First-principles data

Formula & Space group & Case & Functional & Mean atomic volume [Å³ per atom] \\
\hline
Ge$_{4}$SeTe$_{3}$ & #160 & - & r2SCAN+rVV10 & 26.4 \\
Y3Ru0.75Rh0.25 & Pnma & random alloy & r2SCAN & 27.0 \\
Ba$_{2}$MoO$_{6}$Y & #2 & - & r2SCAN+U & 14.9 \\
Al$_{0.633}$Ru$_{0.367}$As & #216 & random alloy & r2SCAN & 22.0 \\
Al4V2O9 & P-3c1 & - & r2SCAN+U & 9.1 \\
CuIn$_{0.9}$Sc$_{0.1}$O$_{2}$ & #166 & random alloy & r2SCAN & 13.6 \\
LaV$_{0.375}$Sc$_{0.625}$O$_{3}$ & #62 & random alloy & r2SCAN+U & 12.9 \\
Mn$_{0.222}$Pd$_{0.778}$NiAs & #189 & random alloy & r2SCAN & 13.7 \\
I$_{3}$K$_{7}$O$_{2}$ & #65 & - & r2SCAN+rVV10 & 31.0 \\
S$_{3}$SeSn$_{2}$ & #2 & - & r2SCAN+rVV10 & 24.2 \\
Ba$_{0.9}$Sr$_{0.1}$MoO$_{4}$ & #88 & random alloy & r2SCAN & 16.5 \\
Ti0.75Ir0.25O2 & Pbca & random alloy & r2SCAN & 10.9 \\
Pt$_{0.629}$Po$_{0.371}$S$_{2}$ & #164 & random alloy & r2SCAN+rVV10 & 21.9 \\
Nb$_{3}$S$_{6}$V & #182 & - & r2SCAN & 17.8 \\
F$_{3}$NbO & #39 & - & r2SCAN+rVV10 & 12.7 \\
Ti$_{3.667}$Nb$_{1.333}$Te$_{4}$ & #87 & random alloy & r2SCAN & 23.0 \\
RhSSb & #198 & - & r2SCAN & 18.6 \\
ZrFeSi0.5P0.5 & Pnma & random alloy & r2SCAN & 15.0 \\
GaInO$_{4}$Zn & #63 & - & r2SCAN & 11.9 \\
C$_{2}$Ga$_{2}$MnMo$_{3}$ & #156 & - & r2SCAN & 12.8 \\
Cl$_{6}$Li$_{2}$U & #163 & - & r2SCAN+rVV10 & 24.0 \\
C$_{4}$Hf$_{5}$N & #71 & - & r2SCAN & 12.3 \\
Gd$_{0.75}$Ho$_{0.25}$TaO$_{4}$ & #13 & random alloy & r2SCAN & 12.5 \\
La0.35Y0.65NbO4 & C2/c & random alloy & r2SCAN & 12.9 \\